Se5 Te1 W3 (space group Cmc21) by r2SCAN+rVV10 → bulk modulus B 48 GPa
CoNi (space group R-3m), (01-18) surface by r²SCAN → electron work function 4.70 eV
O1 Ti6(11-22) slab (space group P-31c) by r²SCAN → surface formation energy 2.07 J/m2
Mg2 N4 Sb1 Sc1 (space group P2/c) by derived from HSE06, and from the study of doping limits (r2SCAN+rVV10, against HSE06's band edges) → Fermi energy range ΔE_F between the two doping limits 0.08 eV
Co39Ni40 (space group I4/m), interstitial H by r²SCAN → single-atom hydrogen binding energy in the host 0.10 eV, effective volume of one added hydrogen atom 1.9 Å^3, difference in total cell magnetic moment (with minus without one interstitial H atom) -0.23 Bohr magnetons, drop in the cell's total magnetization with one H atom added 0.23 Bohr magnetons
Fe2PdCu (space group P4mm), (100) surface by r²SCAN → electron work function 4.20 eV
Rh3RuO6 (space group R3) by r²SCAN → theoretical density 7.92 g/cm3, energy relative to the most stable decomposition products 76 meV per atom, cohesive energy of the solid 4.85 eV/atom
In3 N2 (space group P3m1) by r2SCAN+rVV10 → bulk modulus B 92 GPa
Ag2 Al2 S3 Te1 (space group C2) by r²SCAN → total magnetic moment per atom 0.00 Bohr magnetons per atom
Ba3 Bi4 Br8 I4 Sr9 (space group C2), H_i defect by r2SCAN, against HSE06's band edges → defect donor level below the conduction band edge 1.21 eV, energy separation between the deepest defect level and the nearest band edge 0.79 eV, acceptor ionisation energy (E_A − E_V) 0.79 eV, formation energy of interstitial H⁺ with the Fermi level at the valence band maximum 0.63 eV
Hg1 K2 Si1 Te4 (space group I-42m) by the study of doping limits (r2SCAN+rVV10, against HSE06's band edges) → lowest Fermi level attainable by p-type doping, referenced to the VBM 0.32 eV, n-type Fermi-level limit below E_C -0.06 eV
C6 Mo7 N2 Nb2 O2(0001) slab (space group P-3m1) by r²SCAN → electron work function 7.03 eV